Calculated properties

cubic ZnSe, N_{Se}, in the q = -1 charge state by PBEsol → onsite force constant Φii of the nitrogen atom along any direction 14.2 eV/Å²
cubic InP (space group F-43m, no. 216), N_{i}, charge-neutral, 1 unpaired spin by HSE06 (remark: from a small supercell, whose images affect the defect strongly; rough, as an atom is too loosely held to be harmonic) → on-site force constant of N along the softest direction 1.6 eV/Å², intermediate principal value of the onsite force-constant tensor Φii of the nitrogen atom 15.8 eV/Å², on-site force constant of N along the stiffest direction 35.4 eV/Å²